Simulation summary

- In$_{3}$GaSe$_{3}$S, freestanding sheet, +1.5% in-plane biaxial strain: r²SCAN CBM effective mass 0.22 m_0
- K$_{2}$Na$_{3}$Ag$_{3}$Se$_{4}$ in Cm, biaxial ε$_{∥}$ = +2%, (001) plane: GGA-PBEsol CBM effective mass 0.24 m_0
- Rb$_{2}$Te in P6$_{3}$/mmc: GGA-PBE CBM effective mass 0.23 m_0
- WO$_{2}$Cl$_{2}$ in Pmc2$_{1}$, -1% uniaxial strain parallel to [100]: rev-vdW-DF2 (remark: doubtful) CBM effective mass 0.67 m_0
- Si5GeN8 in Pm, -1.6% biaxial strain in the (100) plane: GFN1-xTB (tight binding) CBM effective mass 0.90 m_0
- Na3HF2 in C2/m, -0.8% uniaxial strain along [100]: rev-vdW-DF2 CBM effective mass 1.03 m_0
- tetragonal BaTiO3 in P4mm: GGA-PBEsol CBM effective mass 0.64 m_0 [expt.: electron mass 6.5 m_e]
- Zn$_{3}$MoN$_{4}$ in P2$_{1}$: r²SCAN CBM effective mass 1.11 m_0
- ZnN$_{4}$H$_{8}$Br$_{2}$ in C2/m: r²SCAN CBM effective mass 0.59 m_0
- GaAlO$_{3}$ in Cm: GGA-PBE CBM effective mass 0.31 m_0
- SrCaZr2O6 in P4/mmm: GGA-PBE CBM effective mass 0.52 m_0
- Pb$_{2}$HfTiO$_{6}$ in P4mm: GGA-PBE CBM effective mass 0.80 m_0